A surface O atom (bonded to H and 2 Hf, and to Ta of the adsorbate; 0.1 Å above the adsorbate-free surface's top heavy atom) beside the adsorbed product of the step O-H* + Ta(NtBu)(NEt2)3 → O-Ta(NtBu)(NEt2)2* + HNEt2 on hydroxylated monoclinic HfO2(001), with 7.6 bridging OH per nm² (coverage 0.95 per nm²) was studied in r2SCAN on r2SCAN+rVV10 geometries (remark: the product may have lower forms), where its Bader atomic charge q(O) in the electronic ground state equals -1.35 e and its final-state partial charge on O from Bader analysis, including the charge of the core hole equals -0.87 e.
A surface O atom (bonded to 2 H and Zn; donating an H bond to O; 0.6 Å above the adsorbate-free surface's top heavy atom) beside reacted trisilylamine (split into H8NSi3 (on O and Zn) and H (on Zn)) on hydroxylated w-ZnO(0001) with a bridging OH coverage of 5.6 nm⁻² (coverage 0.92 per nm²) was studied in r2SCAN on r2SCAN+rVV10 geometries (remark: the slab has an unscreened polarization field; other products may be lower), where its Bader atomic charge q(O) in the electronic ground state equals -1.31 e and its final-state partial charge on O from Bader analysis, including the charge of the core hole equals -0.83 e.
La on Zr's site next to Sc on Hf's site in HfZrO4 [Pc] (polar orthorhombic phase, Hf and Zr in alternate (001) planes, charge 0) was studied in DFT (r2SCAN), where its Bader charge of one O atom 1.4 Å from the defect center equals -0.74 e, its Bader charge of one O atom 2.1 Å from the defect center equals -1.32 e, its Bader charge of one O atom 2.2 Å from the defect center equals -1.31 e, its Bader charge of one O atom 2.6 Å from the defect center equals -1.34 e, its q_Bader(O) for one atom 2.7 Å from the defect center (lower of 2 distinct values at this distance) equals -1.32 e and its O QTAIM charge (single atom, 2.7 Å from the defect centre, higher-valued of 2 site types there) equals -0.76 e.
A surface O atom (bonded to Ga, and to Zr of the adsorbate; 0.6 Å below the adsorbate-free surface's top heavy atom) beside the adsorbed product of the step O-H* + O-Zr(NMe2)3* → (O)2Zr(NMe2)2* + HNMe2 (earlier: Zr(NMe2)4 binds at O-H and loses NMe2 as HNMe2) on a-InGaZnO₄ (6.9 OH/nm²) (coverage 0.86 per nm²) was studied in r2SCAN on r2SCAN+rVV10 geometries (remark: one small patch, and a learned potential made the glass; the surface is metastable, as it has a lower form; the product may have lower forms), where its Bader atomic charge q(O) in the electronic ground state equals -1.25 e and its final-state partial charge on O from Bader analysis, including the charge of the core hole equals -0.75 e.
A surface O atom (bonded to 2 Zr, and to Si of the adsorbate; 0.1 Å above the adsorbate-free surface's top heavy atom) beside reacted SiMe2Cl2 (split into C2H6ClSi (on O and Zr) and Cl (on Zr)) on bare monoclinic-phase ZrO₂ (1̄11) substrate (coverage 0.75 per nm²) was studied in r2SCAN on r2SCAN+rVV10 geometries (remark: other products may be lower), where its Bader atomic charge q(O) in the electronic ground state equals -1.51 e and its final-state partial charge on O from Bader analysis, including the charge of the core hole equals -0.90 e.
Within DFT (r2SCAN), an O atom (bonded to 2 W at 2.04 to 2.11 Å and 1 Hf at 2.05 Å; 3.6 Å from the defect's centre; 1.6 Å into the monoclinic HfO2(010) from the electrode's outer plane) at H on O's site (1.8 Å into the monoclinic HfO2(010) from the electrode's outer plane) in a stack of metal-insulator-metal stack (monoclinic HfO₂(010), W(110) electrodes, O excess of 5.6 atoms/nm²) (remark: one small model of the interface; includes a wider rearrangement of the stack) is found to have a net atomic charge of O from Bader analysis of the ground state of -1.24 e and an increase in electron population on the core-hole atom from states within about 1 eV of the Fermi energy of -0.03.
Within r2SCAN on r2SCAN+rVV10 geometries, a surface O atom (bonded to 2 Al, and to V of the adsorbate; accepting an H bond from O; level with the adsorbate-free surface's top heavy atom) beside the adsorbed product of the step O-H* + VOCl3 → O-VOCl2* + HCl on hydroxylated α-Al2O3(0001), with 15.3 bridging OH per nm² (coverage 0.73 per nm²) (remark: the product may have lower forms) is found to have a Bader atomic charge q(O) in the electronic ground state of -1.29 e and a final-state partial charge on O from Bader analysis, including the charge of the core hole of -0.82 e.
A surface O atom (bonded to 2 Ga, and to Ga of the adsorbate; 1.7 Å below the adsorbate-free surface's top heavy atom) beside the adsorbed product of the step O-H* + GaEt3 → O-GaEt2* + C2H6 on hydroxylated (010) surface of β-Ga₂O₃ with OH densities of 5.8 nm⁻² (terminal) and 5.8 nm⁻² (bridging) (coverage 0.73 per nm²) was studied in r2SCAN on r2SCAN+rVV10 geometries (remark: the product may have lower forms), where its Bader atomic charge q(O) in the electronic ground state equals -1.28 e and its final-state partial charge on O from Bader analysis, including the charge of the core hole equals -0.78 e.
Within DFT (r2SCAN), brittle cleavage on a (100) plane containing an interstitial oxygen layer in copper [Fm3̄m] (3.92 O per nm² or 1 per 4 primitive cells of the plane, neutral cell, cut between atomic planes 1.79 Å apart, with O in the crystal before cleaving) is found to have an O Bader charge of -1.14 e, a minimum O-Cu distance of 1.926 angstrom and an expansion perpendicular to the sheet of 0.36 angstrom.
Within DFT (r2SCAN), a potassium–tin defect pair (Kᵢ–Sn_Si) in alpha-quartz silicon(IV) oxide (charge +1) is found to have a Bader charge of one O atom 1.6 Å from the defect center of -1.45 e, a Bader charge of one O atom 1.8 Å from the defect center of -1.45 e, a Bader charge of one O atom 2.3 Å from the defect center of -1.42 e, a Bader charge of one Si atom 2.7 Å from the defect center of 3.22 e, an avg. Bader charge (3 O sites, 3.1 Å from defect center) of -1.62 e and a Bader charge of one O atom 3.4 Å from the defect center of -1.61 e.
A zinc–gallium defect pair (ZnIn–GaIn) in bixbyite indium sesquioxide [Ia3̄] (charge -1, on the In site with 6 O at 2.18 Å and the In site with 6 O at 2.13 to 2.23 Å) was studied in DFT (r2SCAN), where its avg. Bader charge (2 O sites, 3.5 Å from defect center) equals -1.29 e, its Bader charge of one O atom 3.6 Å from the defect center equals -1.28 e, its Bader charge of one In atom 3.9 Å from the defect center equals 1.94 e and its Bader charge of one In atom 4.5 Å from the defect center equals 1.93 e.
Within DFT (r2SCAN), a hydrogen–yttrium defect pair (Hᵢ–Y_La) in hexagonal lanthanum(III) oxide (charge -1, atom: O with 1 Y at 2.35 Å and 3 La at 2.35 to 2.39 Å, 2.4 Å from the defect) is found to have a ground-state q_Bader(O) of -1.38 e and a Δq_Bader(O) relative to the pristine bulk of -0.02 e.